{"formula": "Sr2RhZn", "sg": "R3m", "xc": "r²SCAN+rVV10", "enthalpy of formation [eV per atom]": -0.34}
{"formula": "Y4Ga2O", "sg": "I4/mmm, no. 139", "xc": "r²SCAN+rVV10", "enthalpy of formation [eV per atom]": -1.34}
{"formula": "Sr3In8Sn3", "sg": "Cm, no. 8", "xc": "r²SCAN+rVV10", "enthalpy of formation [eV per atom]": -0.40}
{"formula": "Ni7Pt4", "sg": "P-1", "xc": "r2SCAN meta-GGA", "enthalpy of formation [eV per atom]": -0.08}
{"formula": "Zn18NbW17N36", "sg": "P-6m2", "xc": "r2SCAN meta-GGA", "enthalpy of formation [eV per atom]": -0.43}
{"formula": "CuMg2InSe4", "sg": "Pmn2_1, no. 31", "xc": "r2SCAN meta-GGA", "enthalpy of formation [eV per atom]": -0.99}
{"formula": "Sc31WAg32", "sg": "Im-3m, no. 229", "xc": "r2SCAN meta-GGA", "enthalpy of formation [eV per atom]": -0.22}
{"formula": "Sc8Ni8P8H", "sg": "Pm, no. 6", "case": "no spin", "xc": "r2SCAN meta-GGA", "enthalpy of formation [eV per atom]": -1.20}
{"formula": "K2NiF4-type Sr2TiO4", "xc": "r²SCAN+rVV10", "enthalpy of formation [eV per atom]": -3.42, "lab value": "formation enthalpy -2287.8 kJ/mol (tetragonal, 298 K)"}
{"formula": "V2Mo2O11", "sg": "R-3m, no. 166", "xc": "r²SCAN+U", "enthalpy of formation [eV per atom]": -1.98}
{"formula": "rosiaite-type SrSb2O6", "xc": "HSE06 hybrid DFT", "enthalpy of formation [eV per atom]": -1.93}
{"formula": "Cu3O(BO3)F", "sg": "P2_1/c, no. 14", "xc": "r2SCAN meta-GGA", "enthalpy of formation [eV per atom]": -1.40}
{"formula": "Zr2Cu2Ga3", "sg": "I4/mmm, no. 139", "xc": "r2SCAN meta-GGA", "enthalpy of formation [eV per atom]": -0.23}
{"formula": "In2GaAs3", "sg": "I-4m2, no. 119", "xc": "r²SCAN+rVV10", "enthalpy of formation [eV per atom]": -0.37}
{"formula": "Mg3Se2S", "sg": "P-3m1, no. 164", "xc": "r2SCAN meta-GGA", "enthalpy of formation [eV per atom]": -1.52}
{"formula": "CdPtF6", "sg": "R-3, no. 148", "xc": "r2SCAN meta-GGA", "enthalpy of formation [eV per atom]": -1.92}